formula	system	theory	remark	reaction threshold energy from thermochemistry at 0 K [eV]
the gas-phase dissociative electron attachment e⁻ + Y(OH)(OEt)2 → Y(OH)(OEt) + OEt⁻	-	B2GP-PLYP-D3(BJ)//ωB97X-D3(BJ)	not checked against measurements	3.13
the gas-phase dissociative ionization e⁻ + NbCl4(NHMe) → NbCl3(NHMe) + Cl⁺ + 2 e⁻	-	CCSD(T)//ωB97X-D3(BJ)	not checked against measurements; some of this molecule's thresholds have a large triples correction	15.98
gas-phase dissociative ionization e⁻ + NbPhCl4 → NbPhCl3 + Cl⁺ + 2 e⁻	-	PBE0-D3(BJ)//ωB97X-D3(BJ)	not checked against measurements	16.09
gas-phase dissociative electron attachment e⁻ + SbH2(OSiMe3) → SbH2⁻ + OSiMe3	-	ωB97M-V//ωB97X-D3(BJ)	not checked against measurements	2.06
gas-phase ion-pair formation e⁻ + NiMe2(cod) → NiMe2⁻ + cod⁺ + e⁻	cod: 1,5-cyclooctadiene	B2GP-PLYP-D3(BJ)//ωB97X-D3(BJ)	not checked against measurements; spin-contaminated	9.15
gas-phase dissociative electron attachment e⁻ + W(CO)4(PMe3) → W(CO)3(PMe3)⁻ + CO	-	ωB97M-V//ωB97X-D3(BJ)	not checked against measurements	0.66
gas-phase dissociative electron attachment e⁻ + Co(acac)(C2H4) → Co(C2H4) + acac⁻	acac: acetylacetonato	PBE0-D3(BJ)//ωB97X-D3(BJ)	not checked against measurements; a ground state's spin is unsure	1.98
gas-phase dissociative ionization e⁻ + Sn(tBu)(NMe2)3 → Sn(tBu)(NMe2)2 + NMe2⁺ (rearranged) + 2 e⁻	-	PBE0-D3(BJ)//ωB97X-D3(BJ)	not checked against measurements	8.17